Computed values

At the r2SCAN+rVV10 level, a free-standing HfO2 slab (parent phase: polar orthorhombic Pca21, orientation: (011), cation layers: 8) (polarization along c, fluorine substituted for oxygen 2:1 on both surfaces, 1 O replaced per surface per 37 Å² cell) (remark: not checked against measurements; it may have no barrier to the lower form; only metastable; the k-mesh can miss a band edge) shows an electron affinity χ of the positively poled surface, referenced to the bulk conduction band minimum of 2.53 eV and a bulk-based EA of the negatively polarized surface of 3.85 eV. At the one-shot HSE06 on r2SCAN+rVV10 orbitals and geometries level, a free-standing Hf0.5Zr0.5O2 slab (parent phase: polar orthorhombic Pca21, orientation: (011), cation layers: 8) (spontaneous polarization along c, Hf/Zr/Hf/Zr plane sequence, top and bottom surfaces each with 3 HCl added per 37 Å²) (remark: not checked against measurements; it may have no barrier to the lower form; some molecules are loosely bound and turn easily; sensitive to the arrangement of H; only metastable; the k-mesh can miss a band edge) shows an electron affinity χ of the positively poled surface, referenced to the bulk conduction band minimum of 2.73 eV and a bulk-based EA of the negatively polarized surface of 4.93 eV. According to HSE06 on r2SCAN+rVV10 geometries, a freestanding (112)-oriented tetragonal ZrO2 (P42/nmc) thin film with a thickness of 8 cation layers (indexing cell: 3.6 × 3.6 × 5.2 Å, adsorbates: none) (remark: not checked against measurements; it may have no barrier to the lower form; only metastable; the k-mesh can miss a band edge) has an electron affinity (EA) based on the bulk conduction band edge, averaged over the top and bottom surfaces of 1.19 eV. At the one-shot HSE06 on r2SCAN+rVV10 orbitals and geometries level, an unsupported (112) thin film of I41/amd anatase TiO2 with a thickness of 6 metal-atom layers (NH-for-O exchange at a coverage of 1 per 29 Å² on each surface) (remark: not checked against measurements; sensitive to the arrangement of H; one-shot gaps come out too wide in this compound; the k-mesh can miss a band edge) shows an electron affinity (EA) based on the bulk conduction band edge, averaged over the top and bottom surfaces of 3.83 eV.